Task: estimate the HSE06 (relaxed in HSE06) + transition-state theory with r2SCAN prefactors result for interstitial H in amorphous In-Ga-O with an In/Ga atomic ratio of 1/5 (remark: a learned potential made the glass; the activation energy is too high, to judge by measurements).
Answer: σEa of the defect diffusion coefficient over samples, charge +1, 100 to 400 °C 0.13 eV

Task: estimate the HISS + transition-state theory with r2SCAN prefactors result for interstitial H in amorphous Ga-Zn oxide (Ga:Zn = 1:5) (remark: a learned potential made the glass; the activation energy is too high, to judge by measurements).
Answer: σEa of the defect diffusion coefficient over samples, charge +1, 100 to 400 °C 0.22 eV